Calculated properties

thermal ALD of Ru on Ru(0001) from Ru(PhEt)(chd), then CH3CH2I, then H2, doses: 10 Pa for 2 s then 100 Pa for 10 s then 100 Pa for 10 s, with 5 s purges, PhEt: ethylbenzene, chd: 1,3-cyclohexadiene by a mean-field microkinetic model on optB88-vdW//rev-vdW-DF2 (worse than guessing on published processes) (remark: this model missed its lab check; the model has no sink for the precursor's carbon, so any that stays limits growth; no growth of Ru, with solid C favoured; that may be false, as this functional puts deposition too far uphill; not yet steady) -> net Ru growth per cycle at 200 °C 0.026 atoms/nm²
thermal ALD of RuSi on Ru/Si-terminated CsCl-type RuSi(110) from [RuCl2(CO)3]2, then SiH3CH3, doses: 10 Pa for 2 s then 100 Pa for 10 s, with 5 s purges by a mean-field microkinetic model on optB88-vdW//rev-vdW-DF2 (worse than guessing on published processes) (remark: this model missed its lab check; growth from the precursor alone may be false; the model has no sink for the precursor's carbon, so any that stays limits growth; saturation is unsure, as dense layers rebuild the surface; no growth of RuSi, with solid C favoured; that may be false, as this functional puts deposition too far uphill; not yet steady) -> net Ru growth per cycle at 200 °C 0.00 atoms/nm², net Si growth per cycle at 200 °C 0.014 atoms/nm²